Computed values

r2SCAN+rVV10 predicts that the ligand transfer O* + CH3COCl → O-CO(CH3)* + Cl*, which hands Cl to a top Si atom (originally bonded to 4 O) on amorphous SiO2 with 1.4 free OH per nm² (1.45 nm² cell) (remark: one patch of a glass that a learned potential made; the site is in a strained three-membered ring; the surface is metastable, as it has a lower form) has a Cl-Si separation at the saddle point (bond formed in the reaction) of 2.38 Å, a C-O separation at the saddle point (bond formed in the reaction) of 2.05 Å, an interatomic C-Cl distance in the activated complex (bond cleaved by the reaction) of 2.18 Å and a lower bound on the imaginary frequency of the transition state of 198 cm^-1.